DFT results

DFT-r2SCAN gives TiW4Si10 (I4/mmm, tetragonal) a plasma frequency ωp of 3.07 eV, an rms band velocity at the Fermi level of 5.35 ×10⁵ m/s, a ρλ of 29.9 ×10⁻¹⁶ Ω m², a minimum plasma frequency of 1.18 eV, a maximum plasma frequency of 3.67 eV and a resistivity × MFP along the best axis of 21.1 ×10⁻¹⁶ Ω m².